Computed values

ScCu4Al [F-43m] was studied in PET-MAD-S 1.6 (machine-learned potential), where its shear modulus (VRH average) equals 59.72 GPa, its isotropic Young's modulus in the Voigt–Reuss–Hill (VRH) scheme equals 152.7 GPa, its C11 equals 168.7 GPa, its C12 equals 88.16 GPa, its C44 equals 77.81 GPa and its νH equals 0.279.
Within r2SCAN meta-GGA, BaGa2 [I41/amd] is found to have a ΔEf of -0.5 eV/atom.
Within MACE-MPA-0 (machine-learned potential), SiC [P42/mnm] (+1.6% biaxial strain in the (001) plane, other dimensions held) is found to have an energy relative to the unstrained structure of 8.297 meV atom⁻¹ and a half-trace of the in-plane stress tensor (compression negative) of 7.342 GPa.
Within optB88-vdW, CaMgSi [P63mc] is found to have a density of states within about 0.2 eV of the Fermi energy of 0.093 states/eV per atom.
Within GGA-PBEsol, ordered Cs0.25Rb0.75Sr0.5Ca0.5As [Fmm2] (under an applied pressure of 1 GPa) (remark: doubtful) is found to have a mean clamped-ion dielectric constant of 6.144 and a static refractive index n(0) averaged over directions of 2.479.
Within r2SCAN meta-GGA, Mo3NbN4 [I4/mmm] is found to have a density of states within about 0.2 eV of the Fermi energy of 0.687 states/eV per atom.
ordered Cs1.5Na0.5Mo0.5W0.5O4 [P3m1] (-0.5% isotropic strain within the (0001) plane) was studied in r2SCAN meta-GGA, where its softest optical mode frequency at q = 0 (negative if unstable) equals 36.52 cm^-1, its mean clamped-ion dielectric constant equals 2.739, its static refractive index n(0) averaged over directions equals 1.655 and its birefringence (ne − no) equals 0.031.
SnSiO4 [C2221] was studied in GGA-PBEsol (remark: doubtful), where its harmonic average of the effective mass of holes over crystal directions equals 3.902 m₀.